Computed values

- ZrTi2WN2 [Amm2], (010) surface plane, 6.9-Å-thick slab: r2SCAN density of electronic states g(E) within roughly 0.2 eV on either side of the Fermi level 0.750 states/eV per atom
- Y8BTe4S3 [R-3m], neutral Te vacancy (site 1 of 2), supercell size: 32 atoms, reference: pure elements: optPBE-vdW (remark: doubtful: it includes the strain energy of another functional's geometry) defect formation enthalpy ΔH_f 3.70 eV